Simulation summary

compound & space group & functional & remark & mixing energy relative to La3NbO7 and Y3NbO7 in the Cmcm structure [meV per atom] \\
\hline
La1 Nb1 O7 Y2 & Cmcm, No. 63 & SevenNet-0+D3(BJ) (machine-learned potential) & doubtful: the cell and its end members may not have kept one structure & -26.61 \\